| Crystal | Symmetry | Method | Remark | Result |
|---|---|---|---|---|
| orthorhombic ZnPd5Mn2 | Pbam | r2SCAN + spin-orbit coupling | - | orbital moment of Mn for c-axis magnetisation 0.012 μ_B; orbital magnetic moment of manganese with spins along the a axis 0.013 μ_B |
| GaN covered by amorphous Sr0.8Al0.2O1.1 | - | r2SCAN with hybrid band edges | a learned potential made the glass; this method missed its lab check | hole barrier from GaN into Sr0.8Al0.2O1.1 0.417 eV |